{"formula": "intermetallic Ti3NbZn4", "sg": "Pmmm, No. 47", "xc": "r2SCAN", "plasma frequency [eV]": 2.27, "rms Fermi velocity [×10⁵ m/s]": 2.55, "resistivity times mean free path [×10⁻¹⁶ Ω m²]": 25.5, "lowest plasma frequency [eV]": 1.66, "highest plasma frequency [eV]": 3.15, "resistivity times mean free path along best axis [×10⁻¹⁶ Ω m²]": 14.1}
{"formula": "AmFrPo2", "sg": "R-3m, No. 166", "xc": "r²SCAN+rVV10", "plasma frequency [eV]": 1.66, "rms Fermi velocity [×10⁵ m/s]": 2.23, "resistivity times mean free path [×10⁻¹⁶ Ω m²]": 46.6, "lowest plasma frequency [eV]": 0.14, "highest plasma frequency [eV]": 2.04, "resistivity times mean free path along best axis [×10⁻¹⁶ Ω m²]": 31.3}
{"formula": "Zr3InC2 (zirconium indium carbide)", "sg": "P63/mmc, No. 194", "xc": "r2SCAN", "plasma frequency [eV]": 3.56, "rms Fermi velocity [×10⁵ m/s]": 5.67, "resistivity times mean free path [×10⁻¹⁶ Ω m²]": 22.8, "lowest plasma frequency [eV]": 1.89, "highest plasma frequency [eV]": 4.14, "resistivity times mean free path along best axis [×10⁻¹⁶ Ω m²]": 17.1}
{"formula": "Sc4SnCSb", "sg": "Cmcm", "xc": "r2SCAN", "plasma frequency [eV]": 2.16, "rms Fermi velocity [×10⁵ m/s]": 2.28, "resistivity times mean free path [×10⁻¹⁶ Ω m²]": 26.3, "lowest plasma frequency [eV]": 2.13, "highest plasma frequency [eV]": 2.20, "resistivity times mean free path along best axis [×10⁻¹⁶ Ω m²]": 25.3}